{"formula": "monoclinic zirconium oxide", "case": "Mg atom occupying a Zr lattice site next to a N atom occupying an O lattice site, charge +2, spin 1/2, on the O site with 3 Zr at a mean 2.09 Å, about C1 symmetry, nucleus: Zr with 7 O at 2.05 to 2.29 Å, 3.09 Å from the atom with the most spin", "xc": "HSE", "remark": "the isotropic part is numerically unsure by about 3 MHz; the isotropic part lacks core polarization", "principal ⁹¹Zr hyperfine value (smallest in size) [MHz]": -12.1, "principal ⁹¹Zr hyperfine value (middle in size) [MHz]": -12.3, "principal ⁹¹Zr hyperfine value (largest in size) [MHz]": -21.3}